Calculated properties

formula	system	method	remark	substrate work function before coating [eV]
(110) face of bare tungsten	ordered monolayer of the thiol C12H10S (R-SH → RS* + ½ H2, R = biphenyl-4-yl), 3.54 molecules/nm², 1 per cell	optB88-vdW on rev-vdW-DF2 geometries	not checked against measurements; noisy by about 0.05 eV	5.05
(0001) face of bare cobalt	ordered monolayer of the amine C6H7N (R-NH2 → RNH2*, R = phenyl), 3.17 molecules/nm², 1 per cell	optB88-vdW on rev-vdW-DF2 geometries	not checked against measurements; noisy by about 0.05 eV	5.24
clean TiN(100) surface	ordered monolayer of the thiol C12H10S (R-SH → RS* + ½ H2, R = biphenyl-4-yl), 3.2 molecules/nm², 2 per cell	optB88-vdW on rev-vdW-DF2 geometries	not checked against measurements; noisy by about 0.05 eV	3.19
bare Ru(0001)	ordered monolayer of the phosphonic acid C6H7O3P (R-PO(OH)2 → RPO3H* + ½ H2, R = phenyl), 4.54 molecules per nm², 2 per cell	optB88-vdW on rev-vdW-DF2 geometries	not checked against measurements; noisy by about 0.05 eV	5.32
bare Au(111)	ordered monolayer of the thiol C11H24S (R-SH → RS* + ½ H2, R = undecyl), 3.92 molecules per nm², 2 per cell	optB88-vdW on rev-vdW-DF2 geometries	not checked against measurements; noisy by about 0.05 eV; without the herringbone reconstruction	5.51
(111) face of bare copper	ordered monolayer of the thiol C11H24OS (R-SH → RS* + ½ H2, R = 11-hydroxyundecyl), 4.55 molecules/nm², 1 per cell	r2SCAN+rVV10 on rev-vdW-DF2 geometries	not checked against measurements	4.96
(111) face of bare iridium	ordered monolayer of the phosphonic acid C12H27O3P (R-PO(OH)2 → RPO3H* + ½ H2, R = dodecyl), 3.93 molecules/nm², 1 per cell	BEEF-vdW on rev-vdW-DF2 geometries	not checked against measurements	5.71
bare Mo(110)	ordered monolayer of the alkyne C10H18 (R-C≡CH → RCC* + ½ H2, R = octyl), 4.09 molecules per nm², 2 per cell	optB88-vdW on rev-vdW-DF2 geometries	not checked against measurements; noisy by about 0.05 eV	4.85
(111) face of bare silver	ordered monolayer of the thiol C10H5F17S (R-SH → RS* + ½ H2, R = 1H,1H,2H,2H-perfluorodecyl), 2.32 molecules/nm², 1 per cell	BEEF-vdW on rev-vdW-DF2 geometries	not checked against measurements	4.63
(110) face of bare tantalum	ordered monolayer of the phosphonic acid C4H11O3P (R-PO(OH)2 → RPO3H* + ½ H2, R = butyl), 3.72 molecules/nm², 2 per cell	optB88-vdW on rev-vdW-DF2 geometries	not checked against measurements; noisy by about 0.05 eV	4.98